DFT results

crystal  symmetry  theory  result
BaAl2Ti2O8  P-3  r2SCAN  mean on site force constant (Ba) 70 N/m; mean on site force constant (Al) 443 N/m; mean on site force constant (Ti) 610 N/m; mean on site force constant (O) 262 N/m
Br1 O1 Yb1  #129  r2SCAN+rVV10  mean on site force constant (Yb) 206 N/m; mean on site force constant (O) 204 N/m; mean on site force constant (Br) 52 N/m
S4 Sc5 Se1  #166  r2SCAN  mean on site force constant (Sc) 91 N/m; mean on site force constant (Se) 124 N/m; mean on site force constant (S) 151 N/m
NASICON-type CaTi4(PO4)6  -  r2SCAN  mean on site force constant (Ca) 88 N/m; mean on site force constant (Ti) 396 N/m; mean on site force constant (P) 980 N/m; mean on site force constant (O) 351 N/m
Ba1 In6 O12 Sr2  #174  r2SCAN  mean on site force constant (Ba) 94 N/m; mean on site force constant (Sr) 161 N/m; mean on site force constant (In) 245 N/m; mean on site force constant (O) 156 N/m
Ir3Si4  Pnma  r2SCAN  mean on site force constant (Ir) 267 N/m; mean on site force constant (Si) 210 N/m
Ag2 Sc1  #139  r2SCAN  mean on site force constant (Sc) 109 N/m; mean on site force constant (Ag) 77 N/m
H2 O8 Se2 Zn1  #14  r2SCAN  mean on site force constant (Zn) 129 N/m; mean on site force constant (H) 217 N/m; mean on site force constant (Se) 946 N/m; mean on site force constant (O) 306 N/m
Fe1 La2 O7 Sb1  #74  r2SCAN+U  mean on site force constant (La) 212 N/m; mean on site force constant (Fe) 180 N/m; mean on site force constant (Sb) 539 N/m; mean on site force constant (O) 177 N/m
Al2 S3 Se1 Zn1  #1  r2SCAN  mean on site force constant (Zn) 103 N/m; mean on site force constant (Al) 201 N/m; mean on site force constant (Se) 149 N/m; mean on site force constant (S) 158 N/m
HfBeSi  P63/mmc  r2SCAN  mean on site force constant (Hf) 201 N/m; mean on site force constant (Be) 178 N/m; mean on site force constant (Si) 239 N/m
N1 Sb1 Sr3  #194  r2SCAN+rVV10  mean on site force constant (Sr) 89 N/m; mean on site force constant (Sb) 48 N/m; mean on site force constant (N) 129 N/m